* Se4 Sn2 Te2 Zr1 (P3m1), +0.75% biaxial strain parallel to (0001): r²SCAN-L calculated bandgap 0.0 eV